DFT results

Q: What does r²SCAN with a full core hole give for an O atom (neighbours In at 2.11 Å (which has 5 O), Ga at 2.14 Å (5 O), In at 2.18 Å (6 O), In at 2.19 Å (5 O)) in amorphous In-Ga-O with In:Ga = 1:2 (defect-free, quenched sample 5, 1 eV broadening, energy scale calibrated to ZnO's measured peak) (remark: not checked against measurements; a learned potential made the glass)?
A: The peak cross-section of the O K-edge absorption (1st of 4 peaks) is 1.27 Mb, the peak cross-section of the O K-edge absorption (2nd of 4 peaks) is 0.83 Mb, the peak cross-section of the O K-edge absorption (3rd of 4 peaks) is 0.87 Mb and the peak cross-section of the O K-edge absorption (4th of 4 peaks) is 0.37 Mb.

Q: What does r²SCAN with half a core hole give for an O atom (of a hydroxyl; neighbours Zn at 1.97 Å (which has 4 O), Zn at 2.09 Å (4 O), Zn at 2.22 Å (5 O); H at 0.993 Å; 0.99 Å from the defect) at interstitial H (charge +1; as a hydroxyl; nearest metals Zn at 2.3 Å, Zn at 2.4 Å, Zn at 2.5 Å, Zn at 2.5 Å and Zn at 2.8 Å) in amorphous In-Zn-O with In:Zn = 1:5 (1 eV broadening, energy scale calibrated to ZnO's measured peak) (remark: not checked against measurements; a learned potential made the glass)?
A: The peak cross-section of the O K-edge absorption (the only peak) is 1.19 Mb.

Task: estimate the r²SCAN with half a core hole result for an O atom (neighbours Zn at 1.77 Å (which has 2 O), Zn at 1.91 Å (4 O), Zn at 1.92 Å (4 O); 3.07 Å from the defect) at an O vacancy (charge +2; the missing O was bonded to 1 Ga and 2 Zn; nearest metals Ga at 1.8 Å, Zn at 2.1 Å, Zn at 2.5 Å, Zn at 3.2 Å and Zn at 3.6 Å) in amorphous Ga-Zn-O with Ga:Zn = 1:5 (1 eV broadening, energy scale calibrated to ZnO's measured peak) (remark: not checked against measurements; a learned potential made the glass).
Answer: peak cross-section of the O K-edge absorption (1st of 3 peaks) 0.89 Mb, peak cross-section of the O K-edge absorption (2nd of 3 peaks) 0.98 Mb and peak cross-section of the O K-edge absorption (3rd of 3 peaks) 0.62 Mb

Task: estimate the r²SCAN with half a core hole result for an O atom (neighbours Ga at 1.85 Å (which has 4 O), Ga at 1.86 Å (5 O), Ga at 1.92 Å (5 O)) in amorphous Ga-Zn-O with Ga:Zn = 5:1 (defect-free, quenched sample 5, 1 eV broadening, energy scale calibrated to ZnO's measured peak) (remark: not checked against measurements; a learned potential made the glass).
Answer: peak cross-section of the O K-edge absorption (1st of 3 peaks) 0.82 Mb, peak cross-section of the O K-edge absorption (2nd of 3 peaks) 1.09 Mb and peak cross-section of the O K-edge absorption (3rd of 3 peaks) 0.92 Mb

Task: estimate the LAK with a full core hole on r²SCAN geometries result for an O atom (neighbours Zn at 2.00 Å (which has 4 O), Zn at 2.08 Å (6 O), In at 2.11 Å (5 O), In at 2.16 Å (5 O); 2.46 Å from the defect) at an O vacancy (charge +2; the missing O was bonded to 2 In and 1 Zn; nearest metals In at 2.3 Å, Zn at 2.6 Å, Zn at 2.8 Å, In at 2.9 Å and Zn at 3.2 Å) in In-Ga-Zn oxide (amorphous, 2:1:2 metal atomic ratio) (1 eV broadening, energy scale calibrated to ZnO's measured peak) (remark: not checked against measurements; a learned potential made the glass).
Answer: peak cross-section of the O K-edge absorption (1st of 2 peaks) 0.95 Mb and peak cross-section of the O K-edge absorption (2nd of 2 peaks) 0.68 Mb

Task: estimate the r²SCAN with a full core hole result for the mean spectrum of 8 random O atoms in In-Ga-Zn oxide (amorphous, 2:3:1 metal atomic ratio) (defect-free, quenched sample 1, 1 eV broadening, energy scale calibrated to ZnO's measured peak) (remark: not checked against measurements; a learned potential made the glass).
Answer: peak cross-section of the O K-edge absorption (the only peak) 0.98 Mb

Q: What does LAK with a full core hole on r²SCAN geometries give for an O atom (neighbours Ga at 1.98 Å (which has 5 O), In at 2.03 Å (4 O), In at 2.16 Å (5 O); 2.78 Å from the defect) at an O vacancy (charge +2; the missing O was bonded to 1 In and 2 Ga; nearest metals In at 2.4 Å, Ga at 2.9 Å, In at 3.3 Å, Ga at 3.4 Å and Ga at 3.5 Å) in amorphous In-Ga-O with In:Ga = 1:1 (1 eV broadening, energy scale calibrated to ZnO's measured peak) (remark: not checked against measurements; a learned potential made the glass; includes a lasting rearrangement of the glass)?
A: The peak cross-section of the O K-edge absorption (1st of 3 peaks) is 0.80 Mb, the peak cross-section of the O K-edge absorption (2nd of 3 peaks) is 0.47 Mb and the peak cross-section of the O K-edge absorption (3rd of 3 peaks) is 0.56 Mb.

Q: What does r²SCAN with a full core hole give for an O atom (neighbours Zn at 1.86 Å (which has 5 O), Ga at 1.88 Å (5 O), Zn at 1.94 Å (5 O)) in amorphous Ga-Zn oxide (Ga:Zn = 1:1) (defect-free, quenched sample 8, 1 eV broadening, energy scale calibrated to ZnO's measured peak) (remark: not checked against measurements; a learned potential made the glass)?
A: The peak cross-section of the O K-edge absorption (1st of 2 peaks) is 1.10 Mb and the peak cross-section of the O K-edge absorption (2nd of 2 peaks) is 0.45 Mb.

Task: estimate the r²SCAN with half a core hole result for an O atom (neighbours Ga at 1.87 Å (which has 4 O), Ga at 1.91 Å (4 O), Ga at 1.92 Å (3 O); 3.22 Å from the defect) at an O vacancy (charge 0; the missing O was bonded to 3 Ga; nearest metals Ga at 1.4 Å, Ga at 1.7 Å, Ga at 2.5 Å, Ga at 3.3 Å and Ga at 3.4 Å) in amorphous Ga2O3 (1 eV broadening, energy scale calibrated to ZnO's measured peak) (remark: not checked against measurements; a learned potential made the glass).
Answer: peak cross-section of the O K-edge absorption (1st of 3 peaks) 0.81 Mb, peak cross-section of the O K-edge absorption (2nd of 3 peaks) 1.48 Mb and peak cross-section of the O K-edge absorption (3rd of 3 peaks) 0.44 Mb

Task: estimate the r²SCAN with a full core hole result for an O atom (neighbours Ga at 1.88 Å (which has 4 O), Ga at 1.88 Å (4 O), Ga at 2.03 Å (5 O); 3.34 Å from the defect) at an O vacancy (charge 0; the missing O was bonded to 2 Ga and 2 Zn; nearest metals Zn at 2.1 Å, Ga at 2.2 Å, Ga at 2.2 Å, Zn at 2.3 Å and Ga at 3.5 Å) in amorphous Ga-Zn-O with Ga:Zn = 2:1 (1 eV broadening, energy scale calibrated to ZnO's measured peak) (remark: not checked against measurements; a learned potential made the glass).
Answer: peak cross-section of the O K-edge absorption (1st of 2 peaks) 1.27 Mb and peak cross-section of the O K-edge absorption (2nd of 2 peaks) 0.93 Mb

Task: estimate the r²SCAN with a full core hole result for an O atom (neighbours Zn at 1.94 Å (which has 4 O), Zn at 2.02 Å (4 O), Zn at 2.13 Å (3 O), In at 2.15 Å (5 O); 2.59 Å from the defect) at an O vacancy (charge 0; the missing O was bonded to 1 In and 3 Zn; nearest metals Zn at 1.5 Å, Zn at 1.6 Å, Zn at 1.6 Å, In at 2.4 Å and Zn at 3.6 Å) in amorphous In-Ga-Zn oxide (In:Ga:Zn = 1:1:4) (1 eV broadening, energy scale calibrated to ZnO's measured peak) (remark: not checked against measurements; a learned potential made the glass).
Answer: peak cross-section of the O K-edge absorption (1st of 2 peaks) 1.24 Mb and peak cross-section of the O K-edge absorption (2nd of 2 peaks) 0.48 Mb

Q: What does LAK with a full core hole on r²SCAN geometries give for an O atom (of a hydroxyl; neighbours In at 2.16 Å (which has 5 O), In at 2.29 Å (6 O), In at 2.46 Å (6 O); H at 0.972 Å; 0.97 Å from the defect) at interstitial H (charge +1; as a hydroxyl; nearest metals In at 2.7 Å, In at 2.7 Å, In at 2.7 Å, In at 3.2 Å and In at 3.2 Å) in amorphous In-Ga-Zn oxide (In:Ga:Zn = 10:1:1) (1 eV broadening, energy scale calibrated to ZnO's measured peak) (remark: not checked against measurements; a learned potential made the glass; the structure isn't a minimum in HSE06)?
A: The peak cross-section of the O K-edge absorption (1st of 2 peaks) is 1.64 Mb and the peak cross-section of the O K-edge absorption (2nd of 2 peaks) is 0.55 Mb.

Q: What does r²SCAN with half a core hole give for an O atom (of a hydroxyl; neighbours In at 2.25 Å (which has 6 O), In at 2.25 Å (6 O), In at 2.63 Å (6 O); H at 0.972 Å; 0.97 Å from the defect) at interstitial H (charge +1; as a hydroxyl; nearest metals Ga at 2.5 Å, In at 2.5 Å, In at 2.6 Å, In at 2.6 Å and In at 3.1 Å) in amorphous In-Ga-O with In:Ga = 3:1 (1 eV broadening, energy scale calibrated to ZnO's measured peak) (remark: not checked against measurements; a learned potential made the glass)?
A: The peak cross-section of the O K-edge absorption (the only peak) is 1.31 Mb.

Q: What does r²SCAN with half a core hole give for an O atom (neighbours Ga at 1.86 Å (which has 4 O), Ga at 1.91 Å (3 O), Zn at 1.99 Å (4 O); 2.02 Å from the defect) at an O vacancy (charge 0; the missing O was bonded to 1 Ga and 3 Zn; nearest metals Ga at 1.4 Å, Zn at 2.0 Å, Zn at 2.4 Å, Zn at 2.5 Å and Ga at 3.4 Å) in amorphous Ga-Zn-O with Ga:Zn = 1:2 (1 eV broadening, energy scale calibrated to ZnO's measured peak) (remark: not checked against measurements; a learned potential made the glass; includes a lasting rearrangement of the glass)?
A: The peak cross-section of the O K-edge absorption (1st of 4 peaks) is 1.06 Mb, the peak cross-section of the O K-edge absorption (2nd of 4 peaks) is 1.18 Mb, the peak cross-section of the O K-edge absorption (3rd of 4 peaks) is 1.04 Mb and the peak cross-section of the O K-edge absorption (4th of 4 peaks) is 0.39 Mb.

Q: What does r²SCAN with a full core hole give for an O atom (neighbours Zn at 1.93 Å (which has 4 O), In at 2.07 Å (6 O), In at 2.08 Å (6 O), In at 2.29 Å (6 O)) in amorphous In-Zn-O with In:Zn = 1:1 (defect-free, quenched sample 7, 1 eV broadening, energy scale calibrated to ZnO's measured peak) (remark: not checked against measurements; a learned potential made the glass)?
A: The peak cross-section of the O K-edge absorption (1st of 4 peaks) is 0.73 Mb, the peak cross-section of the O K-edge absorption (2nd of 4 peaks) is 1.16 Mb, the peak cross-section of the O K-edge absorption (3rd of 4 peaks) is 0.63 Mb and the peak cross-section of the O K-edge absorption (4th of 4 peaks) is 0.55 Mb.

Q: What does r²SCAN with half a core hole give for an O atom (of a hydroxyl; neighbours Ga at 2.00 Å (which has 5 O), In at 2.23 Å (6 O), Ga at 2.26 Å (6 O); H at 0.981 Å; 0.98 Å from the defect) at interstitial H (charge +1; as a hydroxyl; nearest metals Ga at 2.4 Å, Ga at 2.6 Å, Ga at 2.7 Å, In at 2.8 Å and In at 2.9 Å) in amorphous In-Ga-O with In:Ga = 1:5 (1 eV broadening, energy scale calibrated to ZnO's measured peak) (remark: not checked against measurements; a learned potential made the glass)?
A: The peak cross-section of the O K-edge absorption (1st of 2 peaks) is 0.84 Mb and the peak cross-section of the O K-edge absorption (2nd of 2 peaks) is 1.53 Mb.